EuF6Si in No. 148 was studied in DFT (r2SCAN), where its cell volume per atom equals 13.6 Å³ per atom.

C6Hf2Ti7 in No. 148 was studied in DFT (r2SCAN), where its mass per unit volume equals 6.62 g/cm3, its E_hull (compound itself excluded from the hull) equals 75 meV/atom, its crystal binding energy relative to isolated atoms equals 6.91 eV per atom and its Fermi-level density of states equals 0.62 per eV per atom.

Within r²SCAN+U, sodium manganate in No. 227 is found to have a maximum on-site magnetic moment of 1.03 Bohr magnetons, a magnetization of 0.14 T, a magnitude of the spin polarisation P at the Fermi energy of 100 % and an energy gain of the FM state over the most stable alternative spin configuration of 31 meV per magnetic atom.

Within r²SCAN+rVV10, I6In2Zr in No. 14 is found to have an energy change ΔE on giving off solid I of 1.04 eV per atom and a mass of iodine liberated in step 1 relative to initial sample mass of 11.7 %.